BLYP run on Li9Bi2Sb in Immm finished: formation energy = -0.61 eV/atom